First-principles data

| formula | space group | theory | result | experimental value |
|---|---|---|---|---|
| monoclinic VW8O25 (vanadium tungsten oxide) | P2 | r2SCAN meta-GGA | volumetric mass density 6.82 g cm⁻³; decomposition energy (negative if stable) 18 meV/atom; cohesive energy per atom 6.43 eV atom⁻¹; total DOS at the Fermi energy 0.12 per eV per atom | - |
| tetragonal LaNi2Si2 (lanthanum nickel silicide) | I4/mmm | r2SCAN meta-GGA | volumetric mass density 6.37 g cm⁻³; decomposition energy (negative if stable) -9 meV/atom; cohesive energy per atom 5.29 eV atom⁻¹; total DOS at the Fermi energy 0.71 per eV per atom | - |
| Hf2SnO5 | P-1 | r2SCAN meta-GGA | volumetric mass density 8.77 g cm⁻³; decomposition energy (negative if stable) 130 meV/atom; cohesive energy per atom 6.85 eV atom⁻¹ | - |
| D019 LaAl3 | - | r2SCAN meta-GGA | volumetric mass density 4.08 g cm⁻³; decomposition energy (negative if stable) -29 meV/atom; cohesive energy per atom 4.16 eV atom⁻¹; total DOS at the Fermi energy 0.34 per eV per atom | density 4.12 g/cm³ (X-ray density) |